DFT results

| formula | symmetry | system | theory | remark | result |
|---|---|---|---|---|---|
| gaseous Ir(acac)(C4H6)⁺ | - | doublet, cation of: (acetylacetonato)(butadiene)iridium | ωB97X-D3(BJ) | - | Ir–O distance (center to ligand) 2.001 Å; shortest centre–ligand Ir–C bond distance 2.136 Å; largest Ir–C separation between centre and ligand 2.148 Å; C4H6-Ir-O angle 135 degrees; O-Ir-O bond angle 90 deg |
| gaseous Ru(OMe)2 | - | name: dimethoxoruthenium | B2GP-PLYP-D3(BJ)//ωB97X-D3(BJ) | - | triplet–quintet electronic energy gap, E(triplet) − E(quintet) 0.43 eV |
| RuSi (ruthenium monosilicide) | Pm-3m, No. 221 | freestanding (100) thin film (t = 1.9 nm), 13 atomic layers, both faces Si-terminated | RPBE on rescaled r2SCAN geometries | - | Fermi-level DOS per atom 0.428 states/(eV atom) |
| gaseous GeMe2(CF3) | - | name: dimethyl(trifluoromethyl)germanium | ωB97M-V//ωB97X-D3(BJ) | - | energy change of the cation on relaxation from the neutral geometry -1.05 eV; negative-ion energy change on relaxing from the neutral's geometry -0.76 eV |
| the gas-phase dissociative electron attachment e⁻ + SnCl2I2 → SnClI2⁻ + Cl | - | - | ωB97M-V//ωB97X-D3(BJ) | not checked against measurements | thermodynamic threshold energy at 0 K -0.50 eV |
| stepped 4H-SiC(0001) surface with bilayer steps, H-terminated except at the reaction site | - | reaction N2(g) → N2* (addition to dangling bonds; one N atom bonds to each site) at an atom of a step's edge and a top atom bonded to it (bare C and bare Si), 2.62 nm² cell | transition-state theory on RPBE//r2SCAN+rVV10 | r2SCAN+rVV10 missed its lab check on barriers | log rate (base 10, s⁻¹ per free site) with the gas at 1 Torr as the initial state, at 1100 °C -3.4; log rate (base 10, s⁻¹ per free site) with the gas at 1 Torr as the initial state, at 1350 °C -2.5; log rate (base 10, s⁻¹ per free site) with the gas at 1 Torr as the initial state, at 1600 °C -1.9 |
| bare (0001) face of ruthenium | - | reaction Ru(tmm)(CO)3 → C7H5O3Ru* + H* (by C-H scission; Ru(tmm)(CO)3 = tricarbonyl(trimethylenemethane)ruthenium) at a full inhibitor layer of methanesulfonic acid (bound by MeSO3H → CH3SO3* + ½ H2; 5.7 per nm²), less one molecule per cell,, 1.57 nm² cell, gas at 10 Pa | transition-state theory on rev-vdW-DF2//r2SCAN+rVV10 | not checked against measurements; assumes that the H is carried off; the inhibitors move aside, over an unknown barrier; with estimated vibrations | log10 of the site-normalised net rate (s⁻¹) at 150 °C, parallel reactions not considered -23.6; log10 of the site-normalised net rate (s⁻¹) at 250 °C, parallel reactions not considered -19.3; log10 of the site-normalised net rate (s⁻¹) at 350 °C, parallel reactions not considered -16.4 |
| adsorbate-free W (110) facet | - | surface W atom (bonded to H and 10 W, and to C and Si of the adsorbate; 0.1 Å above the adsorbate-free surface's top heavy atom; one of 2 alike) beside reacted SiMe3Cl (split into C3H9Si (on W) and Cl (on W)), coverage 0.88 per nm² | r2SCAN on r2SCAN+rVV10 geometries | other products may be lower | initial-state Bader charge of W (no core hole) 0.13 e; Bader atomic charge q(W) in the core-hole final state, hole charge counted -0.47 e |
| OH-covered a-SiO2 with 4.1 OH nm⁻² | - | reaction O-H* + SiPh(OMe)3 → O-Si(OMe)3* + C6H6 (first ligand exchange), 1.45 nm² cell | rev-vdW-DF2//r2SCAN+rVV10 | not checked against measurements; one patch of a glass that a learned potential made | reactant adsorption energy (negative if bound) -1.37 eV; ΔE_rxn from the separated reactants to the separated products -1.87 eV; overall reaction energy at the best site found, separated reactants to separated products -1.94 eV; E(adsorbed products) − E(separated reactants), before desorption -2.00 eV; energy required to desorb the gaseous product 0.13 eV |
| Ga2O3 (amorphous) | - | O atom (bonded to 2 Ga; to 3 Ga without the defect; 3.30 Å from the defect) at interstitial H (charge -1; as a hydroxyl; nearest metals Ga at 2.2 Å, Ga at 2.7 Å, Ga at 3.0 Å, Ga at 3.2 Å and Ga at 3.3 Å) | LAK on r2SCAN geometries | such values missed their lab check; a learned potential made the glass; metals trap two of the electrons, and in HSE06 such forms are almost never as stable as charge +1; includes a lasting rearrangement of the glass | oxygen-17 quadrupolar coupling C_Q 6.10 MHz |
| elementary step CH2CCH* + * → CH2C* + CH* on Cu(111) | - | - | r2SCAN+rVV10//rev-vdW-DF2 | the same calculation in rev-vdW-DF2 missed its lab check | activation energy (Ea) relative to the adsorbed reactant state 1.64 eV |
| gas-phase reaction W(OEt)6 → W(OH)(OEt)5 + C2H4 | - | - | ωB97M(2)//PBE0-D3(BJ) | not checked against measurements | reaction enthalpy change, ΔH_rxn (298 K) 71.8 kJ mol⁻¹ |